Simulation summary

| formula | space group | case | method | remark | result | experimental value |
|---|---|---|---|---|---|---|
| GaAlO3 | R3c | (11-20) surface, t_film = 4.9 Å | PBE+D3 | - | electron affinity (EA) 4.83 eV | - |
| TiPtNiAl3 | Amm2 | - | PBE | - | DOS near E_F (about ±0.4 eV) 0.531 states/eV per atom | - |
| Si2GeN4 | P2_1/m | (010) surface, t_film = 4.4 Å | revPBE | - | ionization energy 5.59 eV | - |
| Hf2TiN3 | R32 | - | MS2 | doubtful: it includes the strain energy of another functional's geometry | E_f -1.46 eV/atom | - |
| Ba3Al2Si2 | Immm | (010) surface, t_film = 7.7 Å | r2SCAN | - | work function Φ 3.21 eV | - |
| Ga2Al2P3As | Amm2 | P_As^{0}, supercell size: 32 atoms, reference: pure elements | PET-OMat-S (machine-learned potential) | - | defect formation energy -0.29 eV | - |
| Si3C2Ge | I-4m2 | (100) surface, t_film = 4.9 Å | PBEsol | - | DOS near E_F (about ±0.2 eV) 0.358 states/eV per atom | - |
| Hf2Au | - | slab model of the (001) surface, thickness of about 12 Å, with substitution of the outermost Hf by Zr | PBEsol | - | work function Φ 4.07 eV | - |
| 1T-platinum diselenide | P-3m1 | Se_Pt^{0}, in-plane strain: -1.5% biaxial, plane: (0001), cell size: 27 atoms, μ_Pt at the Pt-rich limit | MACE-MPA-0 (machine-learned potential) | doubtful: it includes the strain energy of another functional's geometry | defect formation energy 2.58 eV | - |
| alpha-germanium nitride | - | V_Ge^{0} (site 2 of 2), N-rich limit, 28-atom supercell | PBE+D3(BJ) | doubtful: it includes the strain energy of another functional's geometry | defect formation energy 8.59 eV | - |
| WMo3Te8 | Imm2 | - | r²SCAN+rVV10 | - | unit-cell parameter a 3.547 Å; b-axis length 28.41 Å; lattice parameter c 6.143 Å | - |
| PbSiGe6 | Amm2 | - | rSCAN | doubtful: it includes the strain energy of another functional's geometry | E_f 0.13 eV/atom | - |
| YLuCl6 | - | S_Cl in a sheet, 1 in every 24 substituted | RPBE | - | net spin magnetization integrated over the cell 1 μ_B; largest single-site spin moment (m_max) 0.902 μ_B | - |
| TaNb3O10 | Pm | - | PBEsol | - | theoretical density 5.302 g/cc; mean nearest-neighbor separation 1.868 Å; unit-cell parameter a 3.928 Å; b-axis length 3.825 Å; lattice parameter c 12.92 Å; lattice parameter β (conventional cell) 90.02 deg | - |
| yttrium niobate (YNbO4) | P2_1 | - | PBE | - | directional harmonic mean hole mass ⟨1/m_h*⟩⁻¹ 1.738 m₀ | - |
| Mg2H2O3 | P-3m1 | P_O (6-fold site), 1 in every 12 substituted | r²SCAN+D3(BJ) | - | unit-cell parameter a 3.134 Å; lattice parameter c 7.526 Å; average bond length at the dopant site (6 nearest neighbors) 2.359 Å; change in average atomic volume 11.31 % | - |
| RuNiGeSi | P2_1 | - | PET-OMat-S (machine-learned potential) | - | mean atomic volume 13.0 Å³/atom | - |
| Cd2MgZnSe4 | Pm | - | PBEsol | - | mean Zn–neighbor distance (4 nearest neighbors) 2.469 Å; mean Mg–neighbor distance (4 nearest neighbors) 2.554 Å | - |
| titanium monosilicide (TiSi) | Fm-3m | - | PBEsol | - | DOS near E_F (about ±0.2 eV) 0.311 states/eV per atom; average Fermi velocity 3.400 10⁵ m/s | - |
| Ge3Si3N8 | P-6 | Al substituting for Si, 1 in 6 | PBE | doubtful: the moment doesn't fit the electron count, so bands are partly filled on this k-mesh | calculated max. energy gap near E_F 2.830 eV; calculated occupied-unoccupied gap 0.000 eV | - |
| cadmium metastannate (CdSnO3) | C2/m | Zn_Cd, 1 in every 6 substituted | PBEsol | - | unit-cell parameter a 11.85 Å; b-axis length 3.246 Å; lattice parameter c 7.377 Å; average bond length at the dopant site (4 nearest neighbors) 1.990 Å; change in average atomic volume -1.263 % | - |
| Ga2AlP3 | I-4m2 | (100) surface, t_film = 3.9 Å | PBEsol | - | ionization energy 5.73 eV | - |
| gamma-copper(I) iodide | F-43m | Te_I, 1 in every 16 substituted | PBEsol | - | substitutional energy 0.69 eV | - |
| HfGeSiN4 | P2_1/m | - | PBE | - | mean atomic volume 13.3 Å³/atom | - |
| Ga3AsSb2 | P3m1 | (11-20) surface, t_film = 6.3 Å | PBE | doubtful: it includes the strain energy of another functional's geometry | surface energy γ 0.48 J/m2 | - |
| BaMn2P2 | - | slab model of the (101) surface, thickness of about 11 Å, with substitution of the outermost P by As | PBEsol | - | mean nearest-neighbor separation 2.444 Å; thickness d from the bottommost to the topmost atom 9.988 Å; substituent–host nearest-neighbor distance in the film 2.311 Å | - |
| magnesium oxide (MgO) | - | (001) surface, t_film = 17.0 Å | PBE | - | electron affinity (EA) 1.59 eV | MgO (Fm-3m): electron affinity = 0.85 eV |
| SnSiO4 | P2_1/c | (010) surface, t_film = 4.6 Å | PBEsol+D3 | doubtful: it includes the strain energy of another functional's geometry | surface energy γ 1.47 J/m2 | - |
| molybdenum diselenide (MoSe2) | - | atomically thin sheet | r2SCAN | - | electron affinity (EA) 4.04 eV | - |
| FeCo3 | Pmmm | (110) surface, t_film = 8.0 Å | LDA (VWN) | - | magnetic moment 1.85 Bohr magnetons per atom | - |
| AgAl6 | C2/m | Al_Ag^{0}, Al-rich limit, 28-atom supercell | r2SCAN | doubtful: it includes the strain energy of another functional's geometry | defect formation energy -0.07 eV | - |
| Al2NP | R-3m | - | MACE-MPA-0 (machine-learned potential) | - | E_f -0.51 eV/atom | - |